First-principles data

We ran PET-OMAD-S (machine-learned potential) on Cs2BaPbCl6 in P4/mmm and found that its volume is 38.7 Å³ per atom.
We ran PBEsol on NaBiS₂ (sodium bismuth sulfide) in P4/mmm (at 4 GPa) and found that its volume is 21.1 Å³ per atom.
We ran PBE on L12 MnNi₃ and found that its density of states within about 0.2 eV of the Fermi level is 1.013 states/eV per atom, its mean Fermi velocity is 2.634 10⁵ m/s, its spin polarisation near the Fermi level is 2.47 % and its largest spin moment on one atom is 3.259 μB. As measured, MnNi3 (Pm-3m) has an ordered moment of 3.2 μB (for Mn, ordered alloy).
We ran MACE-MPA-0 (machine-learned potential) on Zr₂CrSi₆ in C222 (-3.6% biaxial strain in the (100) plane) and found that its volume is 14.3 Å³ per atom.